* second transition state in the aqueous cleavage of the In-O bond of In(OH)2(H2O)-OGa(OH)2(H2O) (a cluster model of an oxide of In, Ga, Zn or Sn, such as IGZO or ITO) by HF2⁻, 3 further explicit waters, etchant at 1 mol/L, a path on which the metal first binds the new group; at this point: In-F forms: ωB97M-V/SMD//B3LYP-D4 WBI(In–F, forming) 0.17